Calculated properties

Within the study of doping limits (r2SCAN+rVV10, against HSE06's band edges), Cu2Mg5Ca3P6 (P3m1, no. 156) is found to have a lowest Fermi level attainable by p-type doping, referenced to the VBM of -0.73 eV and an E_C − E_F at the n-type doping limit of 0.88 eV.